compound; space group; functional; calculated difference between the direct and fundamental band gaps (G0W0+SOC) [eV]
Rb2Pb4O7; P-1; G0W0 from r2SCAN (with r2SCAN's spin-orbit coupling added); 0.12